r2SCAN gives AgIr₂Sc₃ (space group P4/mmm, No. 123) a bulk modulus of 130 GPa. r2SCAN predicts that Ni₆MnAs (space group P4/mmm, No. 123) has a bulk modulus of 191 GPa. r2SCAN gives PdTi4Se8 (space group R-3m) a bulk modulus of 49 GPa. r2SCAN predicts that Th₂B₂C₃ (space group Pnnm, No. 58) has a bulk modulus of 165 GPa.